DFT results

Formula; Symmetry; System; Functional; Remark; Result; experiment
CdCoO₂; #115; -; GGA-PBEsol; not the ground state; "C12 115.6 GPa; C13 117.5 GPa; C33 120.2 GPa; C44 17.58 GPa; maximum local spin moment 2.525 μB; polycrystalline Poisson's ratio ν (Hill average) 0.437"; -
Al2Ga6Te3Se3S2; Pm; at 3 GPa; GLLB-SC; -; hole effective mass (harmonic mean over directions) 0.312 m_0; -
HgZn₇Se₄S₄; #6; biaxial ε∥ = -1%, (001) plane; GGA-PBE; -; "lattice constant a 6.858 Å; b lattice parameter 3.952 Å; lattice parameter c 13.19 Å; volumetric mass density 5.120 g/cc; average nearest-neighbour interatomic distance 2.397 Å; shortest center-to-vertex distance in the Se coordination polyhedron 2.450 Å"; -
RuCoNi; #11; ε_biax = +1.5% in the (100) plane, all other strains zero; vdW-DF2; -; "electronic density of states near the Fermi level (within about 0.2 eV) 1.448 states/eV per atom; near-EF spin polarization -16.12 %; maximum local spin moment 1.230 μB"; -
Rh₂NiCu; #8; -; GGA-PBEsol; -; mean atomic volume 12.3 Å^3/atom; -
SrPbTi2O6; I-42m; at 4 GPa; GGA-PBEsol; -; mean atomic volume 11.7 Å^3/atom; -
Al₂PAs; #160; -; GGA-PBE; without LO-TO splitting; highest optical phonon frequency at Γ 414 1/cm; -
MgTiO3; P4mm; at 10 GPa; PBE+U; -; calculated lowest direct band-gap energy E_dir 3.550 eV; MgTiO3 (R-3) at ambient pressure: band gap = 3.7 eV (298 K)
Sc2BiAlO6; R3; -; GGA-PBE; -; CBM effective mass 0.91 m_0; -
CoNi3Si8; Pmmm; +1.12% shear strain between [001] and [100]; GFN1-xTB (tight binding); -; "E(ε) − E(0) -0.050 meV atom⁻¹; shear stress -0.127 GPa"; -
Li₂NiCuO₄; #10; -; GGA-PBEsol; -; mean atomic volume 8.5 Å^3/atom; -
Hf₂SnS₅Se; -; isolated sheet; HSE; -; calculated lowest direct band-gap energy E_dir 2.117 eV; -
Ta₂ReMoS₈; #25; -; r2SCAN+D3(BJ); -; "volumetric mass density 6.747 g/cc; average nearest-neighbour interatomic distance 2.420 Å; lattice constant a 3.273 Å; b lattice parameter 12.05 Å; lattice parameter c 5.621 Å; mean distance between the rhenium site and the 6 closest atoms 2.392 Å"; -
MnFeAs; P4/nmm; -; LAK; -; net magnetization 0.00 μB/atom; -
NiAs-type TiAs; -; biaxial ε∥ = +1.6%, (0001) plane; optB86b-vdW; -; "electronic density of states near the Fermi level (within about 0.2 eV) 0.814 states/eV per atom; mean carrier speed at the Fermi energy 2.857 10⁵ m/s; E(ε) − E(0) 4.086 meV atom⁻¹; average in-plane stress (σxx + σyy)/2 (tensile > 0) 2.289 GPa"; -
In2GaAs2Sb; Cm; +0.8% biaxial strain in the (100) plane; r²SCAN; -; "lattice constant a 14.30 Å; b lattice parameter 4.346 Å; lattice parameter c 6.166 Å; volumetric mass density 5.472 g/cc; average nearest-neighbour interatomic distance 2.574 Å; shortest center-to-vertex distance in the As coordination polyhedron 2.462 Å"; -
Nb₃AlC₂; #194; ε_biax = +2% in the (0001) plane, all other strains zero; r2SCAN+D3(BJ); -; electronic density of states near the Fermi level (within about 0.4 eV) 0.324 states/eV per atom; -
SbGaSe₂Te; #12; -; PBE+D3(BJ); -; calculated band-gap energy 0.00 eV; -
InAlSb₂; #156; uniaxial [11-20] strain of +2%, laterally clamped; r²SCAN; without LO-TO splitting; highest optical phonon frequency at Γ 304 1/cm; -
8H-SiC; -; ε_biax = +1.5% in the (0001) plane, all other strains zero; CHGNet 0.3.0 (machine-learned potential); -; "E(ε) − E(0) 6.725 meV atom⁻¹; average in-plane stress (σxx + σyy)/2 (tensile > 0) 6.131 GPa"; -
Ni; Fm-3m; -; r2SCAN+rVV10; doubtful; net magnetization 0.00 μB/atom; saturation moment per atom = 0.6 μB (bulk value)
In2ScAlN4; R3m; +1% biaxial strain in the (0001) plane; PW91; -; calculated band-gap energy 1.60 eV; -
CdZnSSe; #25; biaxial ε∥ = +2.25%, (100) plane; GGA-PBEsol; -; "lattice constant a 3.928 Å; b lattice parameter 4.146 Å; lattice parameter c 5.917 Å; volumetric mass density 4.977 g/cc; average nearest-neighbour interatomic distance 2.440 Å; shortest center-to-vertex distance in the Cd coordination polyhedron 2.554 Å"; -
HfZrN₂; #38; -; GGA-PBE; -; electronic density of states near the Fermi level (within about 0.4 eV) 0.251 states/eV per atom; -